DFT results

Crystal  Space group  Method  Remark  Excess enthalpy over a mechanical mixture of Pmm2 PtNiCu₂ and Pmm2 RhNiCu₂ [meV atom⁻¹]
RhPtNi₂Cu₄ intermetallic  Fmm2  r2SCAN-L  doubtful: it includes the strain energy of another functional's geometry  0.414